Computed values

Task: estimate the PBE result for the Sb_Si defect (site 4 of 5) in Ge7Si5 [P3m1] (1/15 substitution).
Answer: substitution energy E_sub 0.77 eV

Task: estimate the PBEsol result for the N_C defect in a sheet of carbon (1/32 substitution).
Answer: substitution energy E_sub 0.54 eV

Q: What does LDA give for the Se_Br defect in BrCd2Cl3 [P3m1] (1/4 substitution) (remark: doubtful: it includes the strain energy of another functional's geometry)?
A: The substitution energy E_sub is 2.47 eV.

Q: What does TPSS give for the Ga_Ge defect in C5GeSi4 [P3m1] (1/4 substitution) (remark: doubtful: it includes the strain energy of another functional's geometry)?
A: The substitution energy E_sub is 0.81 eV.

Q: What does PBE give for the Ta_Nb defect in niobium disilicide [P3_112] (1/9 substitution)?
A: The substitution energy E_sub is 0.25 eV.

Task: estimate the LDA result for W substituting for Mo (site 1 of 2) in TiMo3S8 [P-6m2] (1 in 12) (remark: doubtful: it includes the strain energy of another functional's geometry).
Answer: substitution energy E_sub 0.17 eV

Task: estimate the PET-OMat-S (machine-learned potential) result for the In_Li defect in LiPt2Sn [P6_3/mmc] (1/8 substitution).
Answer: substitution energy E_sub 0.23 eV

Task: estimate the PET-OMat-S (machine-learned potential) result for Se substituting for S (6-fold site) in a sheet of GeBi2S2Te2 (1 in 8).
Answer: substitution energy E_sub 0.03 eV

Task: estimate the PBEsol result for Ge substituting for Si (next to 2 Si, 3 Ti and 4 Zr) in ZrTiSi2 [Pmn21] (1 in 16).
Answer: substitution energy E_sub 0.34 eV

Task: estimate the MACE-MPA-0 (machine-learned potential) result for the Ru_Ir defect in pyrite-type iridium disulfide (1/8 substitution).
Answer: substitution energy E_sub -0.66 eV

Q: What does LDA give for the Bi_Sb defect in GaGe2SbSeTe4 [P3m1] (1/4 substitution) (remark: doubtful: it includes the strain energy of another functional's geometry)?
A: The substitution energy E_sub is -0.10 eV.

Task: estimate the r2SCAN+rVV10 result for Ti substituting for Sb in Na3SbSeS3 [R3m] (1 in 4) (remark: doubtful: it includes the strain energy of another functional's geometry).
Answer: substitution energy E_sub -2.27 eV